Computed values

Compound & Symmetry & System & Functional & Remark & Result \\
\hline
hydroxylated m-HfO2(-111) with 2.3 terminal and 2.3 bridging OH groups per nm² & - & band of the symmetric C-H stretch of CH3 bonded to Si (3 modes per cell) at the reacting site after the step O-H* + SiMe3Cl → O-SiMe3* + HCl, lateral cell size 1.3 nm² & rev-vdW-DF2 & the product may have lower forms & mean length of the stretching bonds 1.104 Å \\
orthorhombic TiSi2 & Fddd, orthorhombic & argon displaced off-center from the titanium lattice site, a < b < c axis setting & LAK + defect scattering theory & not checked against measurements; a host atom left its site as it relaxed & residual resistivity in the dilute limit (averaged over directions) 39.4 μΩ cm per at.% \\
B-substituted rutile TiO2 (16-f.u. supercell, 2 B_Ti, 1 oxygen vacancy) & - & lowest-energy configuration found, relaxed to zero stress, space group P1, parent rutile axes with a ≤ b & r²SCAN+rVV10 & not checked against measurements; undoped rutile TiO2 comes out much too soft; includes local shifts around the defects & mean polar displacement of Ti along a 0.020 Å; mean polar displacement of Ti along b 0.057 Å; mean polar displacement of Ti along c 0.034 Å \\
Cl-terminated Si(100)-(2×1), one Cl per surface dimer atom & - & reaction aniline → NHPh* + H* (by N-H scission, opening one of the surface's Si-Si bonds), lateral cell area: 1.18 nm² & r²SCAN+rVV10 & - & H-Si distance at the transition state (a bond that the reaction forms) 1.76 Å; N-Si distance at the transition state (a bond that the reaction forms) 1.83 Å; N-H distance at the transition state (a bond that the reaction breaks) 1.27 Å; Si-Si distance at the transition state (a bond that the reaction breaks) 3.45 Å; lower bound on the transition state's imaginary frequency 1077 cm-1 \\
low-cristobalite SiO2 (101) facet terminated by single silanols at 4.9/nm² & - & Ge atom (in GeH2; bonded to 2 H, and to O and Si of the surface) of reacted GeH2 (turned into GeH3O (with OH from the slab, on Si)), areal coverage of 0.61 per square nanometer & r²SCAN+rVV10 & other products may be lower & shortest bond length Ge-H 1.52 Å; longest bond length Ge-H 1.53 Å; bond length Ge-O (to the surface) 1.82 Å; bond length Ge-Si (to the surface) 2.38 Å; height above the adsorbate-free surface's top heavy atom 0.5 Å \\
monoclinic InGaZnO4 & P2/m, monoclinic & hafnium incorporated on the indium sublattice next to lithium incorporated on the zinc sublattice, Ga and Zn ordered in rows, charge 0, on the In site with 6 O at 2.17 to 2.23 Å, atom: Hf with 7 O at 2.03 to 2.35 Å, part of the defect & PBEsol ΔSCF on r²SCAN geometries & such values missed their lab check, which had only other elements; the frozen core may make Hf's shifts 10 to 20% too large & core-level Hf 4f binding-energy shift (relative to Hf on Ga's site at charge +1) -0.08 eV \\
H at an interstitial site in amorphous In-Zn oxide (In:Zn = 1:3 at. ratio) & - & EF at the CBM, referenced to ½H2 & HISS & a learned potential made the glass; not checked against measurements; some of its traps are shallow in r2SCAN, and may ionise in a larger cell & standard deviation over sites of the formation energy (charge -1) 0.38 eV; standard deviation over sites of the formation energy (charge -1, counting only the hydride at -1) 0.26 eV \\
gaseous HfBr2 & - & name: hafnium dibromide & ωB97M-V without VV10//ωB97X-D3(BJ) & not checked against measurements; spin-contaminated & mean static electronic polarizability 14.6 Å³ \\
wurtzite AlN with 33.3% Zn and 16.7% Ta on the cation sublattice & - & no applied stress, one SQS realization with cell contents Al24Zn16Ta8N48 & hybrid DFT (HSE06) & this method missed its lab check & calculated band gap (counting any defect levels) 2.3 eV \\
aqueous cleavage of the B-N bond of B(OH)2-NHBH2 (a cluster model of boron nitride) by HF2⁻ & - & explicit solvation by 3 further H2O, 1 mol dm⁻³ etchant, by an associative mechanism & ωB97M-V/SMD//B3LYP-D4 & this method missed its lab check & gas-phase electronic part of the Gibbs energy barrier at 25 °C -43.9 kJ/mol; continuum solvation part of the Gibbs energy barrier at 25 °C 51.1 kJ/mol; zero-point part of the Gibbs energy barrier at 25 °C 3.7 kJ/mol; thermal enthalpy part of the Gibbs energy barrier at 25 °C -1.4 kJ/mol; entropic (-TΔS) part of the Gibbs energy barrier at 25 °C 54.9 kJ/mol \\
O-bound H⁺ at the 180° (10-10) DW in wz-ZnO & - & zigzag IDB* wall, defect charge q = +1, A_wall = 101 Å² per defect, flat-wall switching path & r²SCAN+rVV10 & not checked against measurements; the defect partly reverses its neighbours; uncorrected for its images' field, which can attract the wall & barrier for the wall to step through the defect (easier direction) 0.925 eV; barrier for the wall to step through the defect (harder direction) 1.397 eV; highest overall climb for the wall to pass the defect (easier direction) 1.924 eV; highest overall climb for the wall to pass the defect (harder direction) 1.926 eV \\
splitting of a free GeCl2Br molecule into neutral GeClBr and Cl fragments & - & - & B2GP-PLYP-D3(BJ)//ωB97X-D3(BJ) & not checked against measurements & bond dissociation energy at 0 K 1.96 eV \\
Ir(CH2CHCH2)(CO)3* + H* → Ir(CO)3* + CH3CHCH2* on the Si-terminated IrSi(011) surface (b < a < c) & - & - & optB88-vdW//rev-vdW-DF2 & the same calculation in rev-vdW-DF2 missed its lab check; a much lower path may exist; DFT didn't follow the whole path & activation barrier from the separately adsorbed reactants 1.62 eV \\
cyclo[C(O)CHCHCHCHCHCHCH] surface species on copper (111) & - & - & rev-vdW-DF2 & - & shortest bond from adsorbate O to surface Cu 2.11 Å; shortest bond from adsorbate C to surface Cu 2.20 Å; O-C bond length within the adsorbate 1.35 Å; longest C-C bond length within the adsorbate 1.45 Å \\
cubic Ta & Im-3m, cubic & [111] tensile deformation with full transverse and shear relaxation & RPBE & the same calculation in r2SCAN missed its lab check; in r2SCAN an instability sets in before the peak & ideal tensile strength (first peak of the true stress) 26.9 GPa \\
hexagonal TaSi2 & P6222, hexagonal & tungsten diffusion via vacancies, occupying the Ta lattice site, associated with a missing Ta atom & RPBE on r²SCAN geometries & not checked against measurements; a lower path may be missing; activation energies built on it missed their lab check & migration barrier (in all three dimensions) 5.49 eV; top of the highest hop in which the guest moves (above the lowest guest-vacancy pair) 5.49 eV \\